First-principles data

crystal  space group  case  functional  theoretical band gap [eV]
TaWMo  -  (010) film, film thickness ~14 Å, plane indexed on the ordered lattice  AM05  0.0
ordered WS1.5Se0.5  Pm, No. 6  sheet, 1 layer thick  vdW-DF-cx  1.9
GeSSe  Pc, No. 7  -  DFT (LDA)  1.3
Ga3PAsSb  Imm2, No. 44  -  HSEsol  1.2
WN  -  (10-10) film, thickness ≈ 8 Å  DFT-PBE  0.0
ScAu2In  -  (110) film, thickness ≈ 7 Å, Ag substituted for the outermost Au  AM05  0.0
B3Sb2As (100)  Imm2, No. 44  7.2 Å thick  DFT-r2SCAN  0.5
Ca6N2SbAs  Fm-3m, No. 225  -  HSE06@PBE  1.6